Within r2SCAN, VMnB (space group P-62m) is found to have a magnetization M of 0.00 μB per atom.
Within r2SCAN, rhombohedral OsTc3Y2 (space group R-3m) is found to have a magnetization M of 0.00 μB per atom.